DFT results

Crystal & Space group & Method & Result \\
\hline
CaNi$_{3}$Si$_{2}$ & C2/m & r2SCAN meta-GGA & average volume of calcium atoms by Bader partitioning 13.3 Å^3; average volume of nickel atoms by Bader partitioning 13.8 Å^3; average volume of silicon atoms by Bader partitioning 16.4 Å^3 \\
Hf2MnRh & P4/mmm & r2SCAN meta-GGA & average QTAIM charge of Hf 1.40 e; average QTAIM charge of Mn -0.92 e; average QTAIM charge of Rh -1.88 e \\
LaMnCrO$_{6}$ & P-31c & r²SCAN+U & shortest Cr–O bond length 1.86 angstrom; shortest Mn–O bond length 1.88 angstrom; shortest La–O bond length 2.44 angstrom \\
MoNiP$_{2}$ & Pnma & r2SCAN meta-GGA & principal EFG component V$_{zz}$ at the Mo site 4.50 ×10²¹ V/m²; (V$_{xx}$ − V$_{yy}$)/V$_{zz}$ at the Mo site 0.73; magnitude of the Mo quadrupole coupling constant 2.39 MHz; highest ν$_{NQR}$(Mo) 0.661 MHz; principal EFG component V$_{zz}$ at the Ni site -3.14 ×10²¹ V/m²; (V$_{xx}$ − V$_{yy}$)/V$_{zz}$ at the Ni site 0.57 \\
KZnAsSe$_{3}$ & P2$_{1}$/m & r²SCAN+rVV10 & electron band mass 0.32 m0 \\
NiSc$_{6}$Se$_{5}$ & C2/m & r2SCAN meta-GGA & N_3d(E$_{F}$) of Ni in states/(eV·Ni atom) 0.11; N_3d(E$_{F}$) of Sc in states/(eV·Sc atom) 0.35; N_4p(E$_{F}$) of Se in states/(eV·Se atom) 0.034 \\
La$_{4}$CoCl$_{5}$ & C2/m & r²SCAN+rVV10 & average volume of lanthanum atoms by Bader partitioning 24.2 Å^3; average volume of cobalt atoms by Bader partitioning 27.9 Å^3; average volume of chlorine atoms by Bader partitioning 26.5 Å^3 \\
NiRhZn$_{3}$ & Cmcm & r2SCAN meta-GGA & principal EFG component V$_{zz}$ at the Ni site 0.57 ×10²¹ V/m²; (V$_{xx}$ − V$_{yy}$)/V$_{zz}$ at the Ni site 0.22; magnitude of the Ni quadrupole coupling constant 2.22 MHz; highest ν$_{NQR}$(Ni) 1.12 MHz; principal EFG component V$_{zz}$ at the Rh site 0.55 ×10²¹ V/m²; (V$_{xx}$ − V$_{yy}$)/V$_{zz}$ at the Rh site 0.53 \\
Ba$_{2}$Ga$_{2}$Ge$_{2}$As & C2/m & r2SCAN meta-GGA & V/N 27 Å³/atom \\
K$_{3}$In$_{2}$P$_{3}$ & Cmcm & r²SCAN+rVV10 & modulus of rigidity (G) 11.3 GPa; Young's modulus (Y) 29.7 GPa; Poisson's ratio 0.32; volumetric mass density 3.12 g/cm^3; K 27.1 GPa; universal anisotropy index A^U 0.47 \\
GdNiO3 & R-3c & HSE06 hybrid DFT & calculated E$_{gap}$ 0.0 eV \\
SrTa$_{3}$Se$_{6}$ & P6$_{3}$/mcm & r²SCAN+rVV10 & bulk modulus K 61 GPa \\